Formula, Symmetry, Case, Method, Remark, Formation energy [eV]
Mg1 O3 Zn2, "Cmc21, no. 36", "neutral antisite Zn on the Mg sublattice (Zn_{Mg}), supercell size: 24 atoms, reference: pure elements", PBE+D3(BJ), doubtful: it includes the strain energy of another functional's geometry, 2.61
Ge3 N8 Zr3, "R-3m, no. 166", "neutral Zr vacancy (V_{Zr}) (6-fold site), supercell size: 28 atoms, reference: pure elements", MACE-MPA-0+D3(BJ) (machine-learned potential), -, 7.65
NaTl-type LiGa, -, "neutral antisite Ga on the Li sublattice (Ga_{Li}), supercell size: 32 atoms, chemical potential limit: Li-rich", PET-OMat-S (machine-learned potential), -, 2.02
beta-Si3N4, -, "neutral Si vacancy (V_{Si}), supercell size: 28 atoms, chemical potential limit: Si-rich", revPBE, doubtful: it includes the strain energy of another functional's geometry, 11.13
B2 CoAl, -, "neutral Co vacancy (V_{Co}), supercell size: 32 atoms, chemical potential limit: Co-rich", SevenNet-l3i5 (machine-learned potential), -, 1.00
theta-Al2O3, C2/m, "neutral O vacancy (site 2 of 3), 30-atom cell, O-rich", DFT (PBE), doubtful: it includes the strain energy of another functional's geometry, 6.58
ordered In0.125Ga0.875N, "P3m1, no. 156", "neutral N vacancy (V_{N}) (site 7 of 8), supercell size: 48 atoms, reference: pure elements", MACE-MPA-0 (machine-learned potential), -, 3.38
B3Al3P5As, Pmm2, "neutral P vacancy (site 2 of 3), 24-atom cell, from the pure elements", r2SCAN meta-GGA, doubtful: it includes the strain energy of another functional's geometry, 3.31
dhcp Al, -, "neutral interstitial Al (Al_{i}), supercell size: 48 atoms, reference: pure elements", DFT (PBEsol), -, 2.89
Al2 N7 Sc5, "C2/m, no. 12", "neutral Sc vacancy (V_{Sc}) (site 2 of 3), supercell size: 42 atoms, reference: pure elements", MACE-MPA-0 (machine-learned potential), -, 7.18
ordered In0.5Al0.5P0.5Sb0.5, "R3m, no. 160", "neutral antisite Sb on the P sublattice (Sb_{P}), supercell size: 28 atoms, reference: pure elements", AM05, doubtful: it includes the strain energy of another functional's geometry, 0.43
ordered Ga0.5Al0.5P, "P3m1, no. 156", "neutral antisite P on the Al sublattice (P_{Al}), supercell size: 36 atoms, reference: pure elements", r2SCAN meta-GGA, doubtful: it includes the strain energy of another functional's geometry, 3.46